1. diamond cubic Si (Fd$\bar{3}$m), Sc substitutional, charge 0, spin 1/2, about Cs symmetry, nucleus: Si with 4 Si at 2.32 to 2.36 Å, 2.32 Å from the atom with the most spin, mean of 2 alike: HSE06 hybrid DFT (remark: sensitive to the k-mesh; rough, as it's sensitive to the k-mesh; the isotropic part lacks core polarization) ²⁹Si a$_{iso}$ 7.01 MHz, silicon-29 dipolar hyperfine coupling constant (A∥ − A$_{iso}$)/2 -2.71 MHz